Simulation summary

| crystal | symmetry | case | theory | result |
|---|---|---|---|---|
| Mg$_3$WO$_6$ | R-3 | (11-20) surface plane, O-terminated, with 2 Mg beneath and, on the other side, O-terminated, with Mg beneath | DFT (r2SCAN) | mean surface energy 1.11 J/m²; filled surface states above valence top 0.74 eV; empty surface states below conduction bottom 0.12 eV; mean tensile surface stress averaged over directions 0.4 N/m |
| Sr$_4$Mn$_3$Ge$_3$O$_{15}$ | P6$_3$/m | (10-10) surface plane, O-terminated, with Sr, O and SrO$_2$ beneath and, on the other side, terminated by 2 O, with 2 Mn beneath | DFT (r2SCAN) | mean surface energy 0.90 J/m²; mean tensile surface stress averaged over directions 0.8 N/m |
| Y$_5$Mg$_{13}$Cu$_5$ | Cmcm | (021) surface plane, Mg-terminated, with Mg, Mg (out of YMg$_2$Cu), Mg, Cu, Mg, YMg, YMgCu (out of YMg$_2$Cu) and Mg beneath and, on the other side, Mg-terminated, with Mg, Mg (out of YMg$_2$Cu), Mg, Cu, YMg, YMgCu (out of YMg$_2$Cu) and Mg beneath | DFT (r2SCAN) | mean surface energy 1.04 J/m²; mean tensile surface stress averaged over directions 0.4 N/m |
| LaMgGa | P-62m | (0001) surface, ending in Mg3Ga2 over La3Ga and, on the other side, ending in La3Ga over Mg3Ga2 | DFT (r2SCAN) | mean surface energy 1.16 J/m²; mean tensile surface stress averaged over directions 0.5 N/m |
| CaAu$_4$Al$_8$Si | P4mm | (103) surface plane, Al-terminated, with Al and Si beneath and, on the other side, Al-terminated, with Al and Au beneath | DFT (r2SCAN) | mean surface energy 1.12 J/m²; mean tensile surface stress averaged over directions 0.1 N/m |
| Y$_6$Mg$_5$Bi | Immm | (011) surface plane, Bi-terminated, with Y beneath and, on the other side, Y-terminated, with Mg, Y, Mg, Y and Mg beneath | DFT (r2SCAN) | mean surface energy 1.05 J/m²; mean tensile surface stress averaged over directions 0.3 N/m |
| Y$_3$Ir$_2$ | I4/mcm | (101) surface plane, Ir-terminated, with Y beneath and, on the other side, Ir-terminated, with YIr beneath | DFT (r2SCAN) | mean surface energy 1.29 J/m²; mean tensile surface stress averaged over directions 0.8 N/m |
| ZnBeSi$_2$N$_4$ | I-4 | (110) surface plane, N-terminated, with BeSi beneath and, on the other side, ZnSiN$_2$-terminated, with N beneath | DFT (r2SCAN) | mean surface energy 2.42 J/m²; filled surface states above valence top 0.57 eV; empty surface states below conduction bottom 0.29 eV; mean tensile surface stress averaged over directions -0.3 N/m |
| LaPd$_3$S$_4$ | Pm-3n | (110) surface plane, LaS$_2$-terminated, with Pd beneath and, on the other side, Pd-terminated, with PdS$_2$ beneath | DFT (r2SCAN) | mean surface energy 0.97 J/m²; mean tensile surface stress averaged over directions 1.4 N/m |
| Ca$_2$Pd$_2$Sb | C2/c | (001) surface plane, Sb-terminated, with Ca beneath and, on the other side, Ca-terminated, with Pd beneath | DFT (r2SCAN) | mean surface energy 1.00 J/m²; mean tensile surface stress averaged over directions 1.1 N/m |
| MgPd$_3$Al$_2$ | P4/mmm | (100) surface plane, MgAl$_2$-terminated, with 3 Pd beneath and, on the other side, terminated by 3 Pd, with MgAl$_2$ beneath | DFT (r2SCAN) | mean surface energy 1.85 J/m²; mean tensile surface stress averaged over directions 1.5 N/m |
| SrAlNbO$_5$ | C2/c | (110) surface plane, Al-terminated, with O beneath and, on the other side, Sr-terminated, with O beneath | DFT (r2SCAN) | mean surface energy 1.11 J/m²; filled surface states above valence top 0.41 eV; mean tensile surface stress averaged over directions -0.2 N/m |